Computed values

1. TiHgCu2S4 (I-42m), +2.25% uniaxial deformation along [100]: r2SCAN m_e* 0.67 m_0
2. Ca2MnSe3 (Cmcm), no spin: LDA (remark: doubtful: it includes the strain energy of another functional's geometry) total energy relative to the ferromagnetically initialized calculation 635.4 meV per Mn atom
3. Mo3Nb3SiGe (R3): PBEsol lowest zone-centre optic mode frequency (negative when imaginary) 152.4 cm⁻¹
4. AlVO4 (aluminum vanadate) (I41/amd): PBEsol enthalpy of formation -2.55 eV/atom